Task: estimate the PBEsol, with HSE06's band energies result for ordered W₀.₅Mo₀.₅Se₂ (P-6m2) (carriers: holes).
Answer: percentage of hole resistivity due to acoustic phonon scattering (rounded to the nearest 5%) 10 % and density of states effective mass m*d of holes from HSE06 bands 0.83 m_0

Q: What does PBEsol, with HSE06's band energies give for YAuS₂ (R-3m) (carriers: holes)?
A: The percentage of hole resistivity due to acoustic phonon scattering (rounded to the nearest 5%) is 0.00 % and the density of states effective mass m*d of holes from HSE06 bands is 0.51 m_0.

Task: estimate the PBEsol, with HSE06's band energies result for ZrS2 (P-3m1).
Answer: percentage of hole resistivity due to acoustic phonon scattering (rounded to the nearest 5%) 15 %, hole transport relaxation time τh 13 fs, hole mobility parallel to the c axis of a uniaxial crystal 72 cm²/Vs, mobility of holes along the most favourable axis, computed using full matrix elements 72 cm²/Vs, absolute value of the Seebeck coefficient S at p = 10¹⁸ cm⁻³ (p-type, same model) 510 uV/K and density of states effective mass m*d of holes from HSE06 bands 1.90 m_0

Q: What does PBEsol, with HSE06's band energies give for Rb₄Au₃Br (P4/mmm)?
A: The percentage of hole resistivity due to acoustic phonon scattering (rounded to the nearest 5%) is 0.00 %, the hole transport relaxation time τh is 12 fs, the hole mobility parallel to the c axis of a uniaxial crystal is 49 cm²/Vs, the mobility of holes along the most favourable axis, computed using full matrix elements is 87 cm²/Vs, the absolute value of the Seebeck coefficient S at p = 10¹⁸ cm⁻³ (p-type, same model) is 330 uV/K and the density of states effective mass m*d of holes from HSE06 bands is 0.27 m_0.

Q: What does PBEsol, with HSE06's band energies give for CdBeTe₂ (P-4m2) (carriers: holes)?
A: The percentage of hole resistivity due to acoustic phonon scattering (rounded to the nearest 5%) is 0.00 % and the density of states effective mass m*d of holes from HSE06 bands is 0.29 m_0.

Q: What does PBEsol, with HSE06's band energies give for N₂S₄O₂ (P-1)?
A: The percentage of hole resistivity due to acoustic phonon scattering (rounded to the nearest 5%) is 10 %, the hole transport relaxation time τh is 2 fs, the mobility of holes along the most favourable axis, computed using full matrix elements is 1 cm²/Vs, the absolute value of the Seebeck coefficient S at p = 10¹⁸ cm⁻³ (p-type, same model) is 630 uV/K, the density of states effective mass m*d of holes from HSE06 bands is 4.58 m_0 and the hole mobility weighted by the density-of-states effective mass to the power 3/2 is 6 cm²/Vs.

Q: What does PBEsol, with HSE06's band energies give for Hg2GeSe4 (I-42m) (carriers: holes)?
A: The percentage of hole resistivity due to acoustic phonon scattering (rounded to the nearest 5%) is 0.00 % and the density of states effective mass m*d of holes from HSE06 bands is 0.37 m_0.

Q: What does PBEsol, with HSE06's band energies give for Ga₂SiTe (I-42d) (carriers: holes)?
A: The percentage of hole resistivity due to acoustic phonon scattering (rounded to the nearest 5%) is 10 % and the density of states effective mass m*d of holes from HSE06 bands is 0.29 m_0.

Q: What does PBEsol, with HSE06's band energies give for AgAl3As2Se2 (P-4m2)?
A: The percentage of hole resistivity due to acoustic phonon scattering (rounded to the nearest 5%) is 5 %, the hole transport relaxation time τh is 34 fs, the hole mobility parallel to the c axis of a uniaxial crystal is 50 cm²/Vs, the mobility of holes along the most favourable axis, computed using full matrix elements is 63 cm²/Vs, the absolute value of the Seebeck coefficient S at p = 10¹⁸ cm⁻³ (p-type, same model) is 460 uV/K and the density of states effective mass m*d of holes from HSE06 bands is 0.84 m_0.

Q: What does PBEsol, with HSE06's band energies give for Ga₂AlP₃ (P3m1)?
A: The percentage of hole resistivity due to acoustic phonon scattering (rounded to the nearest 5%) is 20 %, the hole transport relaxation time τh is 63 fs, the hole mobility parallel to the c axis of a uniaxial crystal is 130 cm²/Vs, the mobility of holes along the most favourable axis, computed using full matrix elements is 230 cm²/Vs, the absolute value of the Seebeck coefficient S at p = 10¹⁸ cm⁻³ (p-type, same model) is 450 uV/K and the density of states effective mass m*d of holes from HSE06 bands is 0.87 m_0.

Q: What does PBEsol, with HSE06's band energies give for Rb₃KAu₃Br (R-3m) (carriers: holes)?
A: The percentage of hole resistivity due to acoustic phonon scattering (rounded to the nearest 5%) is 0.00 % and the density of states effective mass m*d of holes from HSE06 bands is 0.22 m_0.

Task: estimate the PBEsol, with HSE06's band energies result for ordered W₀.₅Mo₀.₅TeSe (P-6m2) (carriers: holes).
Answer: percentage of hole resistivity due to acoustic phonon scattering (rounded to the nearest 5%) 10 % and density of states effective mass m*d of holes from HSE06 bands 1.21 m_0

Task: estimate the PBEsol, with HSE06's band energies result for MoO3-II (P21/m).
Answer: percentage of hole resistivity due to acoustic phonon scattering (rounded to the nearest 5%) 5 %, hole transport relaxation time τh 10 fs, mobility of holes along the most favourable axis, computed using full matrix elements 17 cm²/Vs, absolute value of the Seebeck coefficient S at p = 10¹⁸ cm⁻³ (p-type, same model) 630 uV/K, density of states effective mass m*d of holes from HSE06 bands 5.51 m_0 and hole mobility weighted by the density-of-states effective mass to the power 3/2 130 cm²/Vs

Task: estimate the PBEsol, with HSE06's band energies result for InAl2Sb3 (P3m1) (carriers: holes).
Answer: percentage of hole resistivity due to acoustic phonon scattering (rounded to the nearest 5%) 10 % and density of states effective mass m*d of holes from HSE06 bands 0.29 m_0

Q: What does PBEsol, with HSE06's band energies give for 1T-PtS2 (P-3m1)?
A: The percentage of hole resistivity due to acoustic phonon scattering (rounded to the nearest 5%) is 55 %, the hole transport relaxation time τh is 98 fs, the hole mobility parallel to the c axis of a uniaxial crystal is 230 cm²/Vs, the mobility of holes along the most favourable axis, computed using full matrix elements is 300 cm²/Vs, the absolute value of the Seebeck coefficient S at p = 10¹⁸ cm⁻³ (p-type, same model) is 390 uV/K and the density of states effective mass m*d of holes from HSE06 bands is 0.65 m_0.

Task: estimate the PBEsol, with HSE06's band energies result for Y₂TeS₂ (P-3m1) (carriers: holes).
Answer: percentage of hole resistivity due to acoustic phonon scattering (rounded to the nearest 5%) 0.00 % and density of states effective mass m*d of holes from HSE06 bands 0.48 m_0